Relaxed structures from a DFT study of Au on Ge's site at the 30° Shockley partial in Ge (Fd-3m)

They can include metastable forms and reference structures, such as a clean host or a free molecule. Learned potentials proposed many of the starting structures, and made any amorphous part.

The defect in the dipole's cell (AuGe575, charge +1), relaxed in r2SCAN:
576
Lattice="21.4749 -19.7064 0.976 20.3655 19.7064 -0.8394 0 0 16.0607" pbc="T T T"
Ge 12.51 9.428 -0.348
Ge 28.771 10.245 -0.277
Ge 17.22 6.149 -0.17
Ge 26.496 6.954 -0.182
Ge 19.518 9.42 -0.16
Ge 26.47 9.407 -0.199
Ge 14.846 10.246 -0.229
Ge 21.839 10.233 -0.154
Ge 14.864 12.72 -0.215
Ge 24.161 13.512 -0.154
Ge 21.944 2.86 -0.052
Ge 17.277 3.689 -0.097
Ge 24.25 3.68 -0.073
Ge 24.188 6.137 -0.136
Ge 19.542 6.96 -0.14
Ge 21.845 12.694 -0.127
Ge 17.206 13.528 -0.14
Ge 17.26 15.993 -0.059
Ge 24.202 15.971 -0.084
Ge 19.606 16.809 -0.038
Ge 19.747 -0.416 0.087
Ge 15.198 0.406 0.072
Ge 22.048 0.402 0.068
Ge 12.934 -0.429 0.152
Ge 12.967 -2.901 0.285
Ge 26.894 -2.874 0.265
Ge 29.308 -6.975 0.415
Ge 31.614 -3.643 0.416
Ge 10.744 -6.304 0.46
Ge 31.63 -6.122 0.508
Ge 10.738 -3.896 0.456
Ge 8.407 -7.027 0.581
Ge 6.138 -2.895 0.693
Ge 33.914 -2.738 0.676
Ge 6.206 -0.409 0.868
Ge 3.949 0.428 0.97
Ge 41.291 -0.426 1.114
Ge 39.006 0.415 1.166
Ge 4.236 2.886 1.204
Ge 6.603 3.687 1.277
Au 34.284 -0.389 1.373
Ge 6.651 6.155 1.368
Ge 34.574 3.736 1.516
Ge 34.582 6.181 1.548
Ge 8.999 6.942 1.576
Ge 11.343 10.28 1.629
Ge 11.435 2.812 1.749
Ge 13.71 6.141 1.739
Ge 29.966 6.995 1.686
Ge 29.944 9.438 1.7
Ge 9.602 -0.653 1.788
Ge 32.298 2.864 1.781
Ge 13.754 3.674 1.827
Ge 27.672 6.143 1.814
Ge 16.036 6.965 1.82
Ge 16.021 9.432 1.791
Ge 18.351 10.243 1.842
Ge 25.31 10.223 1.815
Ge 25.309 12.676 1.836
Ge 18.457 2.864 1.935
Ge 25.426 2.861 1.935
Ge 20.771 3.679 1.943
Ge 27.725 3.686 1.879
Ge 20.71 6.138 1.878
Ge 23.024 6.952 1.871
Ge 22.998 9.409 1.851
Ge 18.362 12.706 1.869
Ge 20.69 13.519 1.887
Ge 23.068 16.805 1.944
Ge 25.563 0.402 2.03
Ge 20.744 15.98 1.964
Ge 16.286 -0.419 2.132
Ge 23.258 -0.419 2.064
Ge 30.118 -0.401 2.071
Ge 11.749 0.385 2.132
Ge 18.586 0.408 2.091
Ge 18.768 -16.817 2.198
Ge 21.088 -15.987 2.174
Ge 21.067 -3.69 2.208
Ge 16.419 -2.876 2.225
Ge 23.382 -2.876 2.213
Ge 21.143 -13.527 2.256
Ge 16.523 -12.696 2.313
Ge 23.467 -12.711 2.266
Ge 16.523 -10.244 2.337
Ge 23.482 -10.248 2.299
Ge 18.836 -9.423 2.296
Ge 25.81 -9.438 2.342
Ge 18.811 -6.966 2.281
Ge 25.795 -6.973 2.322
Ge 14.171 -6.167 2.348
Ge 21.126 -6.149 2.269
Ge 14.126 -3.712 2.291
Ge 28.081 -3.693 2.316
Ge 28.123 -6.158 2.398
Ge 9.579 -3.009 2.429
Ge 30.398 -2.836 2.371
Ge 30.492 -10.277 2.504
Ge 11.896 -9.466 2.461
Ge 11.879 -7.026 2.479
Ge 32.831 -6.938 2.55
Ge 7.251 -6.221 2.605
Ge 7.275 -3.78 2.647
Ge 32.305 0.501 2.583
Ge 35.162 -6.092 2.726
Ge 35.162 -3.587 2.729
Ge 7.58 0.377 2.793
Ge 37.549 -2.854 2.906
Ge 2.834 -0.428 2.97
Ge 0.552 0.418 3.032
Ge 37.784 -0.388 3.132
Ge 35.55 0.596 3.287
Ge 7.804 2.824 3.268
Ge 35.724 3.007 3.53
Ge 10.177 6.084 3.619
Ge 33.434 7.002 3.577
Ge 10.175 3.587 3.682
Ge 31.121 3.851 3.71
Ge 31.101 6.264 3.703
Ge 12.511 6.946 3.718
Ge 12.511 9.432 3.665
Ge 28.788 10.23 3.735
Ge 17.214 6.143 3.844
Ge 26.508 6.959 3.827
Ge 26.477 9.413 3.813
Ge 14.84 10.271 3.774
Ge 14.847 12.755 3.778
Ge 14.949 2.856 3.879
Ge 28.882 2.874 3.889
Ge 17.271 3.682 3.92
Ge 24.258 3.677 3.938
Ge 24.2 6.136 3.876
Ge 19.537 6.957 3.875
Ge 19.518 9.419 3.852
Ge 21.84 10.234 3.859
Ge 21.853 12.696 3.883
Ge 17.193 13.543 3.867
Ge 24.172 13.512 3.857
Ge 17.235 16.01 3.938
Ge 24.224 15.973 3.924
Ge 28.906 0.402 4.032
Ge 21.952 2.861 3.961
Ge 19.583 16.815 3.976
Ge 19.795 -0.414 4.088
Ge 26.636 -0.422 4.099
Ge 15.075 0.403 4.119
Ge 22.096 0.404 4.068
Ge 22.223 -16.817 4.176
Ge 24.561 -15.988 4.193
Ge 17.669 -15.939 4.237
Ge 17.592 -3.696 4.232
Ge 24.559 -3.696 4.246
Ge 19.896 -2.871 4.205
Ge 12.768 -0.455 4.228
Ge 17.688 -13.494 4.304
Ge 24.624 -13.525 4.278
Ge 20 -12.685 4.272
Ge 26.962 -12.714 4.34
Ge 20.001 -10.231 4.302
Ge 22.32 -9.422 4.303
Ge 15.343 -6.975 4.343
Ge 22.294 -6.963 4.287
Ge 17.649 -6.151 4.29
Ge 24.616 -6.156 4.313
Ge 12.969 -2.903 4.306
Ge 26.876 -2.871 4.284
Ge 13.066 -10.271 4.437
Ge 26.989 -10.243 4.365
Ge 15.366 -9.426 4.355
Ge 29.335 -6.945 4.433
Ge 29.327 -9.429 4.483
Ge 10.698 -6.176 4.482
Ge 31.671 -6.078 4.523
Ge 10.681 -3.713 4.486
Ge 31.682 -3.58 4.45
Ge 8.405 -7.027 4.596
Ge 6.183 -2.927 4.697
Ge 34.074 -2.801 4.808
Ge 6.405 -0.46 4.813
Ge 4.104 0.407 4.931
Ge 41.202 -0.42 5.145
Ge 32.282 0.653 5.092
Ge 38.903 0.427 5.209
Ge 4.26 2.876 5.206
Ge 34.453 -0.373 5.273
Ge 6.619 3.68 5.271
Ge 6.661 6.151 5.371
Ge 34.577 3.828 5.542
Ge 34.584 6.25 5.585
Ge 9.005 6.942 5.585
Ge 11.345 10.279 5.644
Ge 32.286 3.017 5.663
Ge 29.959 7.003 5.748
Ge 29.943 9.443 5.74
Ge 11.406 2.794 5.779
Ge 13.738 3.656 5.847
Ge 13.7 6.129 5.757
Ge 27.663 6.152 5.836
Ge 16.029 6.962 5.83
Ge 16.016 9.433 5.793
Ge 25.311 10.219 5.829
Ge 18.463 2.864 5.946
Ge 27.712 3.696 5.886
Ge 20.713 6.139 5.888
Ge 23.027 6.951 5.88
Ge 22.998 9.408 5.863
Ge 18.349 10.241 5.85
Ge 18.364 12.706 5.869
Ge 25.305 12.671 5.856
Ge 20.694 13.52 5.893
Ge 23.078 16.807 5.945
Ge 30.232 -0.373 5.992
Ge 25.416 2.864 5.96
Ge 20.774 3.68 5.954
Ge 20.75 15.981 5.962
Ge 16.324 -0.42 6.097
Ge 23.22 -0.419 6.117
Ge 18.615 0.409 6.073
Ge 25.511 0.406 6.099
Ge 18.755 -16.812 6.231
Ge 21.081 -15.985 6.198
Ge 21.064 -3.689 6.228
Ge 16.424 -2.877 6.23
Ge 23.376 -2.875 6.233
Ge 21.137 -13.523 6.274
Ge 16.535 -12.675 6.329
Ge 23.462 -12.703 6.285
Ge 23.484 -10.24 6.315
Ge 18.84 -9.415 6.316
Ge 18.811 -6.96 6.303
Ge 25.806 -6.961 6.336
Ge 21.124 -6.147 6.289
Ge 14.132 -3.715 6.311
Ge 28.1 -3.667 6.327
Ge 11.58 0.358 6.252
Ge 16.528 -10.227 6.356
Ge 11.896 -9.468 6.45
Ge 25.814 -9.427 6.36
Ge 11.883 -7.03 6.443
Ge 14.176 -6.17 6.356
Ge 28.137 -6.138 6.41
Ge 30.433 -2.812 6.393
Ge 30.495 -10.277 6.518
Ge 32.834 -6.939 6.573
Ge 7.245 -6.228 6.625
Ge 9.549 -3.002 6.576
Ge 7.254 -3.789 6.696
Ge 35.175 -6.136 6.774
Ge 35.208 -3.661 6.843
Ge 37.575 -2.873 6.948
Ge 2.894 -0.424 6.916
Ge 7.402 0.413 6.912
Ge 0.602 0.417 6.987
Ge 9.537 -0.649 7.247
Ge 37.747 -0.406 7.226
Ge 7.769 2.846 7.3
Ge 35.449 0.458 7.379
Ge 35.661 2.922 7.509
Ge 10.168 6.087 7.637
Ge 33.426 7.031 7.613
Ge 10.156 3.593 7.702
Ge 31.157 3.718 7.741
Ge 31.134 6.175 7.727
Ge 12.505 6.942 7.733
Ge 12.512 9.426 7.679
Ge 26.496 6.958 7.846
Ge 26.47 9.409 7.83
Ge 14.849 10.243 7.793
Ge 28.772 10.246 7.752
Ge 14.872 12.715 7.804
Ge 14.964 2.855 7.891
Ge 28.871 2.894 7.898
Ge 17.279 3.69 7.93
Ge 17.221 6.15 7.853
Ge 24.188 6.139 7.895
Ge 19.543 6.961 7.887
Ge 19.519 9.421 7.863
Ge 21.84 10.233 7.872
Ge 21.846 12.694 7.897
Ge 17.213 13.52 7.882
Ge 24.162 13.511 7.873
Ge 24.202 15.97 7.94
Ge 29.056 0.444 8
Ge 21.942 2.862 7.979
Ge 24.248 3.683 7.957
Ge 17.274 15.982 7.958
Ge 19.616 16.807 7.988
Ge 19.743 -0.414 8.119
Ge 26.754 -0.411 8.084
Ge 15.2 0.406 8.102
Ge 22.043 0.404 8.101
Ge 22.239 -16.818 8.183
Ge 24.575 -15.991 8.196
Ge 17.582 -3.69 8.25
Ge 19.886 -2.87 8.222
Ge 12.936 -0.43 8.182
Ge 17.618 -15.977 8.258
Ge 17.665 -13.519 8.324
Ge 24.63 -13.528 8.286
Ge 19.983 -12.703 8.29
Ge 26.969 -12.723 8.349
Ge 19.997 -10.242 8.318
Ge 22.317 -9.426 8.319
Ge 22.299 -6.964 8.302
Ge 24.622 -6.151 8.327
Ge 17.638 -6.147 8.308
Ge 24.567 -3.689 8.258
Ge 12.968 -2.901 8.315
Ge 26.89 -2.867 8.297
Ge 26.99 -10.25 8.377
Ge 15.361 -9.425 8.376
Ge 15.332 -6.974 8.364
Ge 29.329 -6.948 8.449
Ge 13.046 -10.233 8.465
Ge 29.326 -9.433 8.497
Ge 10.746 -6.306 8.491
Ge 31.664 -6.09 8.545
Ge 10.739 -3.898 8.487
Ge 31.664 -3.594 8.484
Ge 8.408 -7.027 8.611
Ge 6.139 -2.898 8.72
Ge 34.039 -2.828 8.867
Ge 6.211 -0.412 8.888
Ge 3.957 0.428 8.985
Ge 41.304 -0.428 9.127
Ge 39.021 0.417 9.186
Ge 4.238 2.885 9.231
Ge 6.604 3.686 9.305
Ge 34.271 -0.389 9.385
Ge 6.651 6.154 9.396
Ge 34.571 3.767 9.56
Ge 34.585 6.207 9.592
Ge 8.999 6.94 9.605
Ge 29.956 7.014 9.729
Ge 29.94 9.452 9.738
Ge 11.346 10.269 9.659
Ge 9.601 -0.654 9.815
Ge 11.435 2.811 9.778
Ge 32.266 2.993 9.787
Ge 13.71 6.138 9.767
Ge 27.665 6.154 9.848
Ge 16.038 6.959 9.845
Ge 16.025 9.423 9.814
Ge 25.31 10.224 9.846
Ge 13.754 3.672 9.857
Ge 27.715 3.698 9.912
Ge 20.709 6.141 9.908
Ge 23.024 6.954 9.901
Ge 22.997 9.411 9.881
Ge 18.354 10.236 9.868
Ge 18.37 12.697 9.893
Ge 25.308 12.677 9.866
Ge 20.696 13.514 9.914
Ge 18.457 2.867 9.966
Ge 25.42 2.866 9.968
Ge 20.772 3.682 9.974
Ge 20.751 15.974 9.991
Ge 23.074 16.803 9.971
Ge 23.25 -0.416 10.1
Ge 30.102 -0.393 10.081
Ge 18.585 0.411 10.124
Ge 25.55 0.408 10.07
Ge 18.77 -16.818 10.232
Ge 21.091 -15.988 10.204
Ge 21.064 -3.689 10.238
Ge 23.376 -2.874 10.242
Ge 16.285 -0.417 10.165
Ge 11.748 0.384 10.161
Ge 21.143 -13.527 10.285
Ge 16.527 -12.688 10.35
Ge 23.468 -12.71 10.296
Ge 23.484 -10.247 10.329
Ge 18.837 -9.421 10.328
Ge 18.811 -6.964 10.312
Ge 21.125 -6.148 10.3
Ge 14.126 -3.71 10.323
Ge 28.085 -3.682 10.346
Ge 16.419 -2.875 10.256
Ge 16.525 -10.237 10.371
Ge 25.812 -9.434 10.373
Ge 25.799 -6.969 10.351
Ge 14.17 -6.165 10.381
Ge 28.128 -6.148 10.43
Ge 30.407 -2.825 10.424
Ge 32.259 0.633 10.421
Ge 30.493 -10.28 10.534
Ge 11.894 -9.459 10.505
Ge 11.878 -7.02 10.517
Ge 9.579 -3.01 10.459
Ge 32.841 -6.951 10.587
Ge 7.251 -6.223 10.637
Ge 7.274 -3.781 10.678
Ge 35.19 -6.165 10.782
Ge 7.577 0.374 10.821
Ge 35.236 -3.698 10.851
Ge 37.608 -2.9 10.952
Ge 2.856 -0.431 10.986
Ge 0.581 0.414 11.043
Ge 37.906 -0.443 11.18
Ge 35.646 0.384 11.31
Ge 7.803 2.821 11.296
Ge 35.705 2.869 11.507
Ge 10.176 6.079 11.648
Ge 33.438 6.995 11.627
Ge 10.173 3.583 11.711
Ge 31.098 6.279 11.744
Ge 12.509 6.937 11.747
Ge 12.512 9.42 11.696
Ge 31.113 3.871 11.764
Ge 26.474 9.417 11.847
Ge 14.849 10.234 11.809
Ge 28.786 10.232 11.775
Ge 14.869 12.702 11.827
Ge 14.948 2.857 11.91
Ge 28.877 2.885 11.917
Ge 17.213 6.145 11.875
Ge 24.197 6.139 11.91
Ge 19.537 6.958 11.906
Ge 26.505 6.963 11.863
Ge 19.518 9.42 11.884
Ge 21.839 10.234 11.89
Ge 21.852 12.696 11.915
Ge 17.209 13.509 11.902
Ge 24.172 13.512 11.889
Ge 21.951 2.863 11.994
Ge 17.27 3.683 11.951
Ge 24.258 3.68 11.974
Ge 17.263 15.968 11.99
Ge 24.223 15.973 11.956
Ge 19.603 16.801 12.01
Ge 19.793 -0.412 12.122
Ge 26.651 -0.416 12.124
Ge 22.094 0.406 12.105
Ge 28.923 0.414 12.064
Ge 22.228 -16.82 12.203
Ge 24.564 -15.989 12.222
Ge 19.895 -2.87 12.236
Ge 15.073 0.404 12.151
Ge 17.638 -15.987 12.265
Ge 17.673 -13.529 12.336
Ge 24.624 -13.527 12.307
Ge 19.988 -12.706 12.302
Ge 19.994 -10.245 12.332
Ge 22.314 -9.43 12.332
Ge 22.291 -6.969 12.316
Ge 17.649 -6.152 12.321
Ge 24.613 -6.158 12.342
Ge 17.592 -3.695 12.264
Ge 24.553 -3.697 12.271
Ge 12.968 -2.902 12.338
Ge 26.866 -2.869 12.309
Ge 12.765 -0.454 12.26
Ge 26.962 -12.717 12.369
Ge 26.988 -10.247 12.394
Ge 15.367 -9.426 12.39
Ge 15.343 -6.974 12.376
Ge 13.069 -10.275 12.478
Ge 29.326 -9.435 12.513
Ge 29.333 -6.951 12.462
Ge 10.695 -6.172 12.517
Ge 10.679 -3.709 12.519
Ge 31.687 -3.603 12.489
Ge 8.403 -7.025 12.632
Ge 31.671 -6.097 12.554
Ge 6.183 -2.928 12.729
Ge 6.404 -0.46 12.845
Ge 34.083 -2.857 12.853
Ge 4.102 0.405 12.963
Ge 32.355 0.607 12.999
Ge 41.275 -0.434 13.165
Ge 39.007 0.413 13.219
Ge 4.259 2.874 13.236
Ge 34.511 -0.443 13.316
Ge 6.618 3.675 13.301
Ge 6.659 6.146 13.401
Ge 34.609 3.73 13.559
Ge 34.601 6.179 13.607
Ge 9.003 6.936 13.614
Ge 32.304 2.963 13.671
Ge 11.343 10.268 13.674
Ge 11.404 2.794 13.809
Ge 13.698 6.127 13.79
Ge 29.964 6.994 13.796
Ge 16.02 9.423 13.836
Ge 29.945 9.437 13.779
Ge 13.736 3.655 13.879
Ge 27.719 3.695 13.924
Ge 20.711 6.14 13.921
Ge 27.664 6.151 13.869
Ge 16.029 6.955 13.867
Ge 23.025 6.952 13.913
Ge 22.996 9.409 13.896
Ge 18.351 10.236 13.888
Ge 25.308 10.22 13.863
Ge 18.368 12.699 13.915
Ge 25.302 12.672 13.889
Ge 20.696 13.516 13.93
Ge 30.287 -0.381 13.989
Ge 18.461 2.866 13.978
Ge 25.422 2.863 13.992
Ge 20.774 3.682 13.987
Ge 20.755 15.977 14.005
Ge 23.08 16.807 13.981
Ge 16.322 -0.42 14.129
Ge 23.233 -0.419 14.146
Ge 18.613 0.41 14.105
Ge 25.53 0.405 14.131
Ge 21.083 -15.987 14.225
Ge 18.764 -16.822 14.255
Ge 21.138 -13.527 14.303
Ge 23.463 -12.707 14.315
Ge 23.481 -10.244 14.344
Ge 18.838 -9.423 14.346
Ge 18.81 -6.966 14.332
Ge 21.123 -6.15 14.318
Ge 14.131 -3.714 14.342
Ge 21.064 -3.691 14.257
Ge 28.084 -3.673 14.344
Ge 16.423 -2.877 14.262
Ge 23.377 -2.876 14.262
Ge 11.576 0.359 14.284
Ge 16.534 -12.694 14.359
Ge 16.526 -10.242 14.386
Ge 25.811 -9.433 14.389
Ge 25.801 -6.966 14.363
Ge 14.175 -6.169 14.387
Ge 28.131 -6.145 14.437
Ge 30.412 -2.829 14.408
Ge 30.492 -10.285 14.548
Ge 11.895 -9.468 14.483
Ge 11.882 -7.029 14.475
Ge 32.829 -6.954 14.606
Ge 9.546 -2.999 14.609
Ge 7.242 -6.225 14.66
Ge 7.252 -3.787 14.729
Ge 35.18 -6.174 14.797
Ge 35.198 -3.714 14.882
Ge 7.395 0.413 14.948
Ge 37.577 -2.9 14.971
Ge 2.9 -0.425 14.958
Ge 0.61 0.412 15.034
Ge 37.86 -0.438 15.194
Ge 9.532 -0.647 15.282
Ge 7.768 2.846 15.332
Ge 35.579 0.302 15.442
Ge 35.675 2.812 15.545
Ge 33.437 7.001 15.626
Ge 10.155 3.593 15.734
Ge 10.167 6.087 15.669
Ge 31.198 3.647 15.788
Ge 31.153 6.123 15.757
Ge 12.504 6.943 15.766
Ge 14.963 2.855 15.923
Ge 28.888 2.88 15.927
Ge 29.109 0.433 16.024
Ge 26.789 -0.417 16.109
Ge 22.236 -16.821 16.214
Ge 24.572 -15.997 16.227
Ge 17.607 -15.999 16.283
Ge 24.627 -13.534 16.316
Ge 19.982 -12.711 16.32
Ge 19.995 -10.249 16.348
Ge 22.315 -9.429 16.349
Ge 22.298 -6.967 16.331
Ge 17.638 -6.151 16.337
Ge 17.583 -3.693 16.28
Ge 24.568 -3.69 16.287
Ge 19.888 -2.873 16.252
Ge 17.664 -13.538 16.353
Ge 26.964 -12.734 16.379
Ge 26.981 -10.263 16.407
Ge 15.36 -9.433 16.402
Ge 15.331 -6.98 16.392
Ge 24.622 -6.153 16.356
Ge 13.05 -10.256 16.485
Ge 29.313 -9.453 16.526
